First-principles data

N-vacancy–H complex near the interface of h-BN on a single WSe2 layer, 1.9 Å into the h-BN from interface 1
functional: HSE06+D3(BJ)
remark: one site in one model; one charge is only metastable; includes a wider rearrangement of the stack; its depth differs with its charge; this method missed its lab check
thermodynamic charge transition level ε(+2/0) relative to the valence band maximum of monolayer WSe2: -0.28 eV
thermodynamic charge transition level ε(+1/0) relative to the valence band maximum of monolayer WSe2: -0.64 eV

near-interfacial H_i defect in the a-HfO2/single-layer WSe2 heterostructure, 5.6 Å into the amorphous HfO2 from interface 2, bonded to 1 O at charge +1, bonded to 3 Hf at charge -1
functional: r2SCAN+rVV10
remark: one site in one model; one charge is only metastable; the same calculation in HSE06 missed its lab check
thermodynamic charge transition level ε(+1/0) relative to the valence band maximum of monolayer WSe2: 3.03 eV
thermodynamic charge transition level ε(0/-1) relative to the valence band maximum of monolayer WSe2: -0.40 eV

V_W near the a-Al2O3/1L-WSe2 interface, 3.2 Å into the monolayer WSe2 from interface 2, at a site bonded to 6 Se
functional: r2SCAN+rVV10
remark: one site in one model; one charge is only metastable; includes a wider rearrangement of the stack; the carrier is trapped on other atoms nearby; not converged with the cell's size; a broken-symmetry spin state; the same calculation in HSE06 missed its lab check
thermodynamic charge transition level ε(-3/-4) relative to the valence band maximum of monolayer WSe2: 1.51 eV